Crystal  Space group  System  Functional  Computed Eg [eV]  experiment
Ti2ZrN3  I4/mmm, tetragonal  -  PBEsol  0.00  -
vacancy-ordered double perovskite Rb2TiCl6  Fm-3m  -  HSE06  3.53  -
Ba3Zr2Te7  I4/mmm, tetragonal  -  LDA  0.00  -
rhombohedral molybdenum disulfide  -  -  rev-vdW-DF2  0.86  -
SnHfO4  Cmmm, orthorhombic  -  PBE0@PBE  4.89  -
Pb2SnNb3O9  P-3m1, trigonal  +1.6% isotropic strain within the (0001) plane  PBE  0.00  -
B2 MnAu  Pm-3m  +1.5% biaxial strain in the (111) plane  PBE  0.00  unstrained MnAu (phase not stated): band gap = 0 eV (metallic, no gap)
NaIn2  I4/mmm  -  PBEsol  0.00  -